{"compound": "MgSiO3 glass", "system": "reaction Mg-O + H2 → Mg-H + H-O of one molecule with one Mg-O bond, one representative 2.21 Å bond, the attacked magnesium having 5 O neighbours and the leaving O having 2 Si and 1 Mg neighbours at 90° and 120° from the bond, in the reacted configuration", "method": "r2SCAN+rVV10", "remark": "a learned potential made the glass; other bonds change too", "internuclear distance r between the attacked magnesium and the leaving oxygen [angstrom]": 3.46, "Mg···H separation of the attacked centre and the guest molecule's attacking atom [angstrom]": 1.90, "H–H separation between the attacking and transferring atoms of the molecule [angstrom]": 5.03, "d(O_leaving–H_transferred) [angstrom]": 0.99}